With optB88-vdW, we obtain for the (10-10) surface of Pb4Cd2Se5Te [P-3m1] (11.0 Å film) an ionization potential of 5.27 eV.